Calculated properties

Mo4Ga3Al17 (R32) by r²SCAN → magnetic moment 0.0 μ_B/atom
PdTe2 (Pnnm, orthorhombic) by r²SCAN → magnetic moment 0.0 μ_B/atom
NTi3Zn (Pm-3m, cubic) by PBEsol → magnetic moment 0.0 μ_B/atom
Tl2HgS4 (I-4) by r²SCAN+rVV10 → magnetic moment 0.0 μ_B/atom
Lu3B5O12 (Pmna) by r²SCAN → magnetic moment 0.0 μ_B/atom
AlS2 (P-3m1) by rev-vdW-DF2 → magnetic moment 0.0 μ_B/atom
pyrochlore Dy2O7Sn2 by r²SCAN (remark: 4f moments left out) → magnetic moment 0.0 μ_B/atom
ordered Mg0.2Zn0.8S (P3m1, trigonal) by r²SCAN → magnetic moment 0.0 μ_B/atom